DFT results

According to DFT (PBE), Rh on Rh(100), at 490 K and 0.003 ML/s has an on-terrace diffusion activation energy E_a of 0.912 eV and a step-down barrier E_down of 1.21 eV. At the VASP (PBE) level, Pd on Rh(100) (substrate temperature 450 K, deposition rate 0.05 ML/s) shows an on-terrace diffusion activation energy E_a of 0.694 eV, a log10 of the island density in cm⁻² of 11.99, an uncovered seed fraction at 1 ML of 7.76 % and a fraction of atoms intermixed into the seed by exchange of 0.0 %. At the DFT (PBE) level, Au on Pd(100) (substrate temperature 300 K, deposition rate 0.02 ML/s) shows an on-terrace diffusion activation energy E_a of 0.594 eV and a step-down barrier E_down of 0.502 eV. According to VASP (PBE), Pd/Pd(100) at 710 K and 100 ML/s has an on-terrace diffusion activation energy E_a of 0.737 eV, a log10 of the island density in cm⁻² of 12.35, an uncovered seed fraction at 1 ML of 6.81 % and a fraction of atoms intermixed into the seed by exchange of 0.0 %. At the DFT (PBE) level, the Cu film grown at 290 K and 0.001 ML/s on the Pd(100) substrate strained by −2% shows an on-terrace diffusion activation energy E_a of 0.634 eV and a step-down barrier E_down of 0.487 eV.